First-principles data

| compound | theory | remark | result |
|---|---|---|---|
| stepped Au(100) surface with a single Rh adatom at a close-packed step | transition-state theory on r²SCAN+rVV10 | this method missed its lab check on barriers; the adatom is metastable, as it's lower once it enters or rearranges the surface; functionals disagree on its spin | hopping rate per path along the step edge, at its foot, at 25 °C 640 s⁻¹; hopping rate per path along the step edge, at its foot, at 100 °C 59000 s⁻¹; hopping rate per path along the step edge, at its foot, at 250 °C 1e+07 s⁻¹; hopping rate per path along the step edge, at its foot, at 400 °C 1.8e+08 s⁻¹ |
| single W adatom at a type-A step edge (square microfacet) of Zn(0001) | transition-state theory on RPBE | the same calculation in r2SCAN+rVV10 missed its lab check on barriers; the adatom is metastable, as it's lower once it enters or rearranges the surface; the adatom is partly embedded, or the surface buckles under it; probably depends on the cell's size; the prefactor is assumed, and may be tenfold off | hopping rate per path along the step edge, at its foot, at 25 °C 1.5e-07 s⁻¹; hopping rate per path along the step edge, at its foot, at 100 °C 0.0016 s⁻¹; hopping rate per path along the step edge, at its foot, at 250 °C 71 s⁻¹; hopping rate per path along the step edge, at its foot, at 400 °C 28000 s⁻¹ |
| stepped Ag(100) surface with a single Au adatom at a close-packed step | transition-state theory on r²SCAN+rVV10 | this method missed its lab check on barriers | hopping rate per path along the step edge, at its foot, at 25 °C 1e+06 s⁻¹; hopping rate per path along the step edge, at its foot, at 100 °C 1.9e+07 s⁻¹; hopping rate per path along the step edge, at its foot, at 250 °C 5.4e+08 s⁻¹; hopping rate per path along the step edge, at its foot, at 400 °C 3.4e+09 s⁻¹ |
| single Cu adatom at a type-A step edge (square microfacet) of Pd(111) | transition-state theory on RPBE with PBEsol's prefactor | the same calculation in r2SCAN+rVV10 missed its lab check on barriers; the slab's magnetism may be an artefact | hopping rate per path along the step edge, at its foot, at 25 °C 740000 s⁻¹; hopping rate per path along the step edge, at its foot, at 100 °C 1.7e+07 s⁻¹; hopping rate per path along the step edge, at its foot, at 250 °C 6.1e+08 s⁻¹; hopping rate per path along the step edge, at its foot, at 400 °C 4.5e+09 s⁻¹ |
| stepped Ir(100) surface with a single Mn adatom at a close-packed step | transition-state theory on r²SCAN+rVV10 | this method missed its lab check on barriers | hopping rate per path along the step edge, at its foot, at 25 °C 1500 s⁻¹; hopping rate per path along the step edge, at its foot, at 100 °C 120000 s⁻¹; hopping rate per path along the step edge, at its foot, at 250 °C 1.8e+07 s⁻¹; hopping rate per path along the step edge, at its foot, at 400 °C 2.9e+08 s⁻¹ |
| individual In adatom at the Cu(111) B-step with triangular microfacets | transition-state theory on RPBE with r²SCAN+rVV10's prefactor | the same calculation in r2SCAN+rVV10 missed its lab check on barriers | hopping rate per path along the step edge, at its foot, at 25 °C 1.8e+09 s⁻¹; hopping rate per path along the step edge, at its foot, at 100 °C 7.2e+09 s⁻¹; hopping rate per path along the step edge, at its foot, at 250 °C 3.4e+10 s⁻¹; hopping rate per path along the step edge, at its foot, at 400 °C 8.1e+10 s⁻¹ |
| individual Mg adatom at the Ti(0001) B-step with triangular microfacets | transition-state theory on r²SCAN+rVV10 with PBEsol's prefactor | this method missed its lab check on barriers; only a scale, as the barrier is under 3 kT | hopping rate per path along the step edge, at its foot, at 400 °C 2e+11 s⁻¹ |